## product complex of the gas-phase ligand exchange Rh(acac)3 + BH3 → RhH(acac)2 + BH2OC(CH3)(CHC(CH3)(O)), singlet; acac: acetylacetonate
PBE0-D3(BJ)//ωB97X-D3(BJ) results
remark: not checked against measurements
relative enthalpy ΔH at 298 K (isolated reactants taken as zero): -166.7 kJ/mol

## the reactant complex of the gas-phase ligand exchange SiH3N(CH3)2 + AlI3 → SiH3I + Al(N(CH3)2)I2, singlet
PBE0-D3(BJ)//ωB97X-D3(BJ) results
remark: not checked against measurements
relative enthalpy ΔH at 298 K (isolated reactants taken as zero): -143.8 kJ/mol

## the reactant complex of the gas-phase oxidative addition MoCp(CO)(NO) + HCl → MoHCpCl(CO)(NO), singlet
r2SCAN-D4//ωB97X-D3(BJ) (ωB97X-V for some structures) results
remark: not checked against measurements
relative enthalpy ΔH at 298 K (isolated reactants taken as zero): -74.2 kJ/mol

## product complex of the gas-phase silylation Al(CH3CH(CH3)O)(CH3)2 + Si2H6 → Al(CH3CH(CH3)O)(SiH3)(CH3) + SiH3CH3, spin singlet
PW6B95-D3(BJ)//ωB97X-D3(BJ) results
remark: not checked against measurements
relative enthalpy ΔH at 298 K (isolated reactants taken as zero): -30.6 kJ/mol

## the reactant complex of the gas-phase abstraction TaF5 + SiH3 → TaF4 + SiH3F, doublet
ωB97M-V//ωB97X-D3(BJ) results
remark: not checked against measurements; strong spin-orbit coupling is left out
relative enthalpy ΔH at 298 K (isolated reactants taken as zero): -15.7 kJ/mol

## reactant complex (RC) for MoOCl4 + Si(OH)(OSiH3)3 → MoO(OH)Cl3 + SiCl(OSiH3)3 in the gas phase, singlet; second reactant: a molecular model of a lone silanol; surface modeled: silica
PW6B95-D3(BJ)//ωB97X-D3(BJ) results
remark: not checked against measurements
relative enthalpy ΔH at 298 K (isolated reactants taken as zero): -74.5 kJ/mol

## intermediate of the gas-phase oxidative addition Rh(C2H4)Cp + H2 → RhH2(C2H4)Cp, S = 0, new bonds formed and old bonds not yet broken
PW6B95-D3(BJ)//ωB97X-D3(BJ) results
remark: not checked against measurements
relative enthalpy ΔH at 298 K (isolated reactants taken as zero): -90.9 kJ/mol

## reactant complex of the gas-phase abstraction Ru(CH2CHCHCH2)(PhEt) + OH → Ru(cyclo[C(CH2CH2)CHCHCHCHCH])(CH2CHCHCH2) + H2O, doublet; PhEt: ethylbenzene
ωB97M-V//ωB97X-D3(BJ) results
remark: not checked against measurements
relative enthalpy ΔH at 298 K (isolated reactants taken as zero): -137.9 kJ/mol

## reactant complex of the gas-phase oxidative addition Rh(C2H4)(acac) + HCl → RhH(C2H4)(acac)Cl, singlet; acac: acetylacetonate
PBE0-D3(BJ)//ωB97X-D3(BJ) results
remark: not checked against measurements
relative enthalpy ΔH at 298 K (isolated reactants taken as zero): -71.8 kJ/mol

## product complex of the gas-phase protolysis IrCp(CO)2 + HI → IrI(CO)2 + CpH, spin singlet
r2SCAN-D4//ωB97X-D3(BJ) results
remark: not checked against measurements
relative enthalpy ΔH at 298 K (isolated reactants taken as zero): -51.7 kJ/mol

## the product complex of the gas-phase ligand exchange SnCl4 + AlI3 → SnCl3I + AlClI2, singlet
r2SCAN-D4//ωB97X-D3(BJ) results
remark: not checked against measurements
relative enthalpy ΔH at 298 K (isolated reactants taken as zero): -70.2 kJ/mol

## product complex of the gas-phase reaction Si(CH3)3(N(CH3)2) + B(OH)(OSiH3)2 → Si(CH3)3(OB(OSiH3)2) + HN(CH3)2, singlet; second reactant: a molecular model of boron's hydroxyl; surface modeled: silica
ωB97M-V//ωB97X-D3(BJ) results
remark: not checked against measurements
relative enthalpy ΔH at 298 K (isolated reactants taken as zero): -119.5 kJ/mol